Simulation summary

According to GGA-PBEsol, SrAgO2 [C2/m] (-1.2% uniaxial strain parallel to [001]) (remark: doubtful) has a static dielectric constant of 19.3. According to HSE, NaAlAsH [P63mc] (at a pressure of 9 GPa) has a volume of 15.6 Å³/atom. At the HSE level, AgInC4N4 [P-43m] (at a pressure of 6 GPa) shows a calculated smallest direct gap of 5.603 eV. At the HSE level, Ba3S2Se [P-3m1] (in the unit cell of Pb3S2Se) shows a calculated band gap of 2.50 eV. At the DFT-LDA level, Zn3Y2Mn [P4/mmm] shows a density of states within about 0.4 eV of the Fermi level of 0.819 states/eV per atom, a spin polarisation near the Fermi level of -16.42 % and a largest spin moment on one atom of 3.715 μB. At the r²SCAN+SOC level, ordered In0.25Ga0.75P0.75Sb0.25 [R3m] ((0001) plane strained biaxially by -0.5%) shows an energy relative to the unstrained cell of 0.581 meV/atom and a mean in-plane stress, positive in tension of -0.793 GPa. According to GGA-PBEsol, Hf2NbC2N [I4mm] has an elastic constant C33 of 590.0 GPa, an elastic constant C44 of 164.4 GPa, a Drude plasma energy (mean over directions) of 5.851 eV, a Drude plasma energy (in the basal plane) of 6.537 eV, a Drude plasma energy (along c) of 4.152 eV and a resistivity times mean free path, ρλ (mean over directions) of 10.76 10⁻¹⁶ Ω m². At the HSEsol level, NaLi2ScP2 [P-3m1] shows a calculated band gap of 0.84 eV. At the GGA-PBEsol level, LuRh2PtB [P4/mmm] shows a lowest optical phonon at the zone centre (negative if imaginary) of 87.16 cm⁻¹. At the GGA-PBEsol level, Rb4Li2BiSb [Amm2] (-3% uniaxial strain parallel to [001]) shows an energy relative to the unstrained cell of 1.874 meV/atom and a uniaxial stress, positive in tension of -0.505 GPa. According to GGA-PBEsol, Cs6B2AsP3 [P1] has a lowest optical phonon at the zone centre (negative if imaginary) of 34.60 cm⁻¹, a mean electronic relative permittivity of 4.877 and a long-wavelength refractive index (mean over directions) of 2.208. According to GGA-PBEsol, gallium antimonate [F-43m] has a bulk modulus of 89 GPa.